BEEF-vdW predicts that yttrium ruthenium phosphide (Y2RuP) (Amm2) has an enthalpy of formation of -0.91 eV atom⁻¹.
HSE06+D3 gives TiAs2S6 (R3) (-1.5% biaxial strain in the (0001) plane) a cell volume per atom of 23.7 Å³ per atom.